DFT results

Within PBEsol, the Cu_Pd defect in K2PdF3Cl (Amm2) (substituted fraction x = 1/4) is found to have a substitution energy of -0.45 eV.
The Sn_Al defect in CoNiCuAl (F-43m) (substituted fraction x = 1/8) was studied in TM (remark: doubtful: it includes the strain energy of another functional's geometry), where its substitution energy equals 0.67 eV.